TlCe2CuS4 [Cmcm]
functional: r2SCAN
EFG tensor eigenvalue Vzz for Tl: 5.12 ×10²¹ V/m²
Tl-site field-gradient asymmetry parameter: 0.33
EFG tensor eigenvalue Vzz for Cu: -1.43 ×10²¹ V/m²
Cu-site field-gradient asymmetry parameter: 0.38
magnitude of CQ(Cu): 7.62 MHz
highest ν_NQR(Cu): 3.90 MHz

Ag3SiS4 [I-42m]
functional: r2SCAN
EFG tensor eigenvalue Vzz for Si: 0.04 ×10²¹ V/m²
EFG tensor eigenvalue Vzz for S: 7.59 ×10²¹ V/m²
S-site field-gradient asymmetry parameter: 0.13
magnitude of CQ(S): 12.7 MHz
highest ν_NQR(S): 6.39 MHz